First-principles data

compound; space group; system; functional; remark; result
polar Pca2₁ Hf0.5Zr0.5O2 with cation-site fractions of 12.5% La and 6.25% W; -; zero stress, one Hf13Zr13La4W2O64 SQS supercell, coherent switching, oxygen moving across the cation planes, Pbcm pathway; r²SCAN+rVV10; not checked against measurements; "polarization switching barrier 152.7 meV per formula unit; E_reversed − E_initial (dopants fixed in place) -0.4 meV per formula unit; half the switched polarization along c 74.3 μC/cm²"
zinc-blende InP; F-43m; In on P's site, charge +2, spin 1, about C3v symmetry, nucleus: In with 3 P at 2.52 to 2.55 Å and 1 In at 2.85 Å, 2.85 Å from the atom with the most spin, mean of 3 alike; DD-PBE0 on HSE06 geometries; "the ground state is unsure; the isotropic part lacks core polarization"; "indium-115 isotropic HFC constant 71.3 MHz; ¹¹⁵In dipolar hyperfine coupling T (A∥ = A_iso + 2T) 43.0 MHz"
step WOCl4* + Si* → WOCl3* + SiCl* on Si-terminated tetragonal WSi2(112) at a pre-existing Si coverage of 14.5 per nm²; -; in-plane cell area 1.24 nm²; harmonic transition-state theory on optB88-vdW//rev-vdW-DF2; "the same calculation in rev-vdW-DF2 missed its lab check on clean surfaces' barriers; the surface itself rearranges; the layer rearranges into a lower form than its reference; the search may have missed a lower arrangement of the layer; only an estimate, as no saddle converged"; "200 °C forward rate constant per site at unit coverages, log10(k/s⁻¹) 7.6; 300 °C forward rate constant per site at unit coverages, log10(k/s⁻¹) 8.7; 400 °C forward rate constant per site at unit coverages, log10(k/s⁻¹) 9.4; log10 of the reverse rate constant in s⁻¹ at 300 °C, per site at unit coverages -1.5"
amorphous InGaO_x (In/Ga = 1/2); -; "O atom (of a hydroxyl; neighbours Ga at 1.91 Å (which has 4 O), In at 2.29 Å (6 O), In at 2.33 Å (6 O); H at 0.991 Å; 0.99 Å from the defect) at interstitial H (charge +1; as a hydroxyl; nearest metals Ga at 2.4 Å, Ga at 2.5 Å, In at 2.5 Å, Ga at 2.6 Å and In at 2.8 Å)"; r²SCAN with a full core hole; "such values missed their lab check; a learned potential made the glass"; "oxygen K-edge absorption threshold shift ΔE relative to the same atom in the absence of the defect 2.17 eV; O K-edge absorption centroid shift relative to the same atom without the defect 0.93 eV"
F-decorated O vacancy near the interface of amorphous Al2O3 on amorphous SiO2; -; 0.5 Å into the a-SiO2 from interface 1; HISS; "one site in one model; a metastable level in HSE06; includes a wider rearrangement of the stack; the same calculation in HSE06 missed its lab check"; "(+1/0) charge transition level above the VBM of amorphous Al2O3 5.72 eV; (0/-1) charge transition level above the VBM of amorphous Al2O3 4.35 eV"
amorphous Ru54Al36N10; -; melt-quenched; r²SCAN on PBEsol geometries; a learned potential made the glass; electronic DOS N(εF) per atom 0.64 states/(eV atom)
non-crystalline Zn2SiO4; -; reaction Si-O + CH3OH → Si-OCH3 + H-O of one molecule with one Si-O bond, at one 1.66 Å bond picked for a low transition state and for a low product, with the attacked Si bonded to 4 O, and the leaving O to 1 Si and 2 Zn at angles of 125° and 130° to the bond; PBE0-D3(BJ) on r²SCAN+rVV10 geometries; "a learned potential made the glass; the highest of 2 saddles"; calculated Eg (Γ point, TS) 4.85 eV
a-SiO2 terminated by OSi(CH3)3 (2.1 nm⁻²) and OH (2.1 nm⁻²); -; "O atom (in C3H6O2; bonded to C, and to Si of the surface) of reacted EtCOOH (turned into C4H9O2 (with CH3 from the slab, on Si)), surface concentration Γ = 0.69 nm⁻²"; r²SCAN ΔSCF on r²SCAN+rVV10 geometries; "its lab check passed, but had no case like this; one small patch, and a learned potential made the glass; the surface is metastable, as it has a lower form; other products may be lower"; "O 1s binding energy (referenced to the vacuum level of the adsorbate-free surface, calibrated to one measured line) 536.56 eV; O 1s binding energy shift relative to the substrate peak -1.03 eV; O 1s core-level shift excluding final-state screening, relative to the same line of the substrate -0.99 eV; final-state contribution to the O 1s core-level shift relative to the substrate peak -0.04 eV"